[PBEsol ΔSCF on r²SCAN+rVV10 geometries] TaN(100) (cubic, clean, distorted), surface Ta atom (bonded to 5 N, and to C of the adsorbate; 2.6 Å below the adsorbate-free surface's top heavy atom) beside reacted CF2 (split into C (on N and Ta) and 2 × F (on Ta)), coverage 0.65 per nm² (remark: its lab check passed, but had no case like this; the thin slab distorts; the surface is metastable, as it has a lower form; the slab is probably too thin, so it may be 0.4 eV off; other products may be lower): Ta 4f7/2 chemical shift referenced to the substrate's own Ta 4f7/2 line = -0.63 eV